## Ag₃SbF₁₂ (space group #2), point defect Va_{F}⁰ (site 1 of 6), 32-atom simulation cell
GW (G0W0@r²SCAN) results
calculated largest spacing between adjacent energy levels near the Fermi level: 1.339 eV
calculated E_LUMO − E_HOMO: 1.198 eV

## IrB₃ (space group #194), point defect Va_{B}⁰ (4-fold site), 32-site supercell, μ_Ir at the Ir-rich limit
MACE-MPA-0 (machine-learned potential) results
formation energy: 0.50 eV

## AlIrLa (space group #62), point defect Al_{La}⁰, 24-atom supercell, elemental reference states
HSE06 results
remark: doubtful: it includes the strain energy of another functional's geometry
formation energy: 1.13 eV

## YPt6B2 (space group P-31m), C substituting for B, 1 in 6
PBEsol results
substitution energy: 2.33 eV

## zinc blende gallium(III) phosphide (space group #216), point defect Ru_{Ga}, 1 in every 27 substituted
HSE06 results
remark: doubtful: it includes the strain energy of another functional's geometry
substitution energy: 1.59 eV

## CdThNAs (space group #166), point defect Va_{Cd}⁰, 32-atom supercell, elemental reference states
SevenNet-l3i5 (machine-learned potential) results
formation energy: 0.17 eV

## (101̄0) Sn₂Al₃CoLa₃ surface (space group #189), film thickness 19.2 Å
vdW-DF-C09 results
work function Φ: 2.85 eV

## CrB-type scandium monosilicide (space group #63), point defect Ir_{Si}, 1 in every 14 substituted
PET-OMat-S (machine-learned potential) results
substitution energy: 0.10 eV

## Ru₂MoHf₃, (110) surface slab, about 11 Å thick, with cobalt in place of the outermost ruthenium
HSE06 results
work function Φ: 4.16 eV

## ZnCdSe₂ (space group #31)
PBEsol results
volume: 25.0 A^3/atom

## Zn₃PtSr₂Ge₄ (space group #115), point defect Pt_{Ge}⁰ (site 1 of 3), 30-atom supercell, elemental reference states
r²SCAN+SOC results
remark: doubtful: it includes the strain energy of another functional's geometry
formation energy: -0.79 eV

## titanium(II) sulfide (space group #194), point defect Se_{S}, dopant: Se, 6.25%
HSE06 results
electronic density of states near the Fermi level (within about 0.4 eV): 0.369 states/eV per atom

## (001) AuPtNb surface (space group #63), film thickness 11.6 Å
LDA (VWN) results
remark: doubtful: it includes the strain energy of another functional's geometry
surface energy σ: 2.36 J m-2

## NiCu2Al2, (0001) film, about 10 Å thick (on the ordered crystal's own axes), with Mn for the outermost Al
WC results
calculated bandgap energy: 0.00 eV

## ZnRu₂V (space group #225), point defect Va_{Zn}⁰, 32-atom supercell, elemental reference states
N12 results
remark: doubtful: it includes the strain energy of another functional's geometry
formation energy: 2.74 eV

## KRbBrI (space group #123)
HSE06+D3(BJ) results
calculated direct band gap: 5.120 eV